First-principles data

## BuSH adsorbed on amorphous SiO2 with 4.1 Si-CH3 per nm², coverage 0.69 per nm², intact
rev-vdW-DF2//r2SCAN+rVV10 results
remark: not checked against measurements; one small patch, and a learned potential made the glass
binding energy to the surface (negative if bound): -0.57 eV